Simulation summary

Crystal & System & Method & Remark & Interatomic distance between bonded Ti and H atoms [Å] & Minimum Ti–Si bond length [Å] & Maximum bond distance r_max(Ti–Si) [Å] \\
\hline
bare C54-TiSi2(001) & surface Ti atom (bonded to H and 8 Si; level with the adsorbate-free surface's top heavy atom) beside intact adsorbed SiHMe3, coverage 0.64 per nm² & r2SCAN+rVV10 & the thin slab distorts; the surface is metastable, as it has a lower form; at best metastable, as a reacted form is lower & 1.93 & 2.53 & 2.88 \\